First-principles data

## triclinic C<sub>15</sub>H<sub>17</sub>BrO<sub>3</sub>S (P-1, triclinic)
r2SCAN+rVV10 results
⟨q<sub>Bader</sub>⟩(C): 0.05 e
⟨q<sub>Bader</sub>⟩(H): 0.04 e
⟨q<sub>Bader</sub>⟩(O): -1.30 e
⟨q<sub>Bader</sub>⟩(S): 2.64 e
⟨q<sub>Bader</sub>⟩(Br): -0.09 e

## CuCrV4O12 (C2)
r2SCAN+U results
occupation n_3d per Cu atom: 9.5
Cu 3d-band center vs. VBM (occupied states): -1.02 eV
occupation n_3d per Cr atom: 4.0
Cr 3d-band center vs. VBM (occupied states): -3.78 eV
occupation n_3d per V atom: 2.9
V 3d-band center vs. VBM (occupied states): -5.50 eV

## Zr6RhSn2 (P-62m)
r2SCAN results
bandwidth of hyperbolic dispersion: 0.00 eV
interband ε<sub>2</sub> averaged over 800–2500 nm: 29

## Y6SbAs3Se2 (C2/m), 121Sb Mössbauer spectrum
r2SCAN+rVV10 results
isomer shift at Sb nuclei (InSb standard): 1.59 mm/s
quadrupole coupling eQV_zz at the Sb site: -0.75 mm/s
principal EFG component V<sub>zz</sub> at the Sb site: 1.71 ×10²¹ V/m²
EFG asymmetry parameter η at the Sb site: 0.22

## trigonal Nb<sub>2</sub>CTeSe (P3m1, trigonal)
r2SCAN+rVV10 results
product of resistivity and electron mean free path along the least favourable axis: 271 ×10⁻¹⁶ Ω m²

## rhombohedral DyH<sub>2</sub>I (R-3m, rhombohedral)
r2SCAN+rVV10 results
mean atomic volume: 18 Å³/atom

## monoclinic AgInZrSe<sub>3</sub> (P2<sub>1</sub>/m, monoclinic)
r2SCAN+rVV10 results
principal EFG component V<sub>zz</sub> at the Ag site: -0.89 ×10²¹ V/m²
EFG asymmetry parameter η at the Ag site: 0.21
principal EFG component V<sub>zz</sub> at the In site: 2.65 ×10²¹ V/m²
EFG asymmetry parameter η at the In site: 0.53
abs(C<sub>Q</sub>) for In: 49.5 MHz
highest pure quadrupole resonance frequency of indium: 8.07 MHz

## monoclinic Rb<sub>3</sub>Ac<sub>2</sub>PuSe<sub>6</sub> (C2/m, monoclinic)
r2SCAN+rVV10 results
separation of the two highest valence bands in the VBM spin channel: 0.11 eV
absolute energy difference between the majority- and minority-spin VBMs: 1.07 eV

## triclinic Na<sub>3</sub>NiO<sub>3</sub> (P-1, triclinic)
r2SCAN+U results
E<sub>hull</sub>: 19 meV atom⁻¹
theoretical density: 3.10 g/cm³

## tetragonal HfZr<sub>6</sub>In (P4/mmm, tetragonal)
r2SCAN results
mean atomic volume: 23 Å³/atom

## orthorhombic La<sub>2</sub>Ni<sub>3</sub>Si (Fmmm, orthorhombic)
r2SCAN results
elastic stiffness constant C<sub>11</sub>: 144 GPa
elastic stiffness constant C<sub>12</sub>: 61.9 GPa
elastic stiffness constant C<sub>13</sub>: 92.3 GPa
elastic stiffness constant C<sub>22</sub>: 126 GPa
elastic stiffness constant C<sub>23</sub>: 63.9 GPa
elastic stiffness constant C<sub>33</sub>: 139 GPa

## orthorhombic MgHfZnSn (Pmmm, orthorhombic)
r2SCAN results
R(450 nm): 53 %
R(550 nm): 53 %
R(633 nm): 53 %
R(650 nm): 52 %